Computed values

platinum zinc silicide PtZn₂Si (#194)
functional: DFT (PBEsol)
volume per atom: 15 A^3/atom

Ta4ZrTi3Si4 (C2/m)
functional: PET-OMat-S (machine-learned potential)
Voigt–Reuss–Hill shear modulus: 87.81 GPa
aggregate Young's modulus Y (VRH): 222.7 GPa
highest Γ-point phonon frequency of the simulation cell: 410.7 cm-1
energy of mixing ΔE_mix (reference states: TaTiSi and TaZrSi, both in space group I4/mmm): 9.276 meV/atom
ν_H: 0.268
isotropic aggregate V_P: 5.505 km/s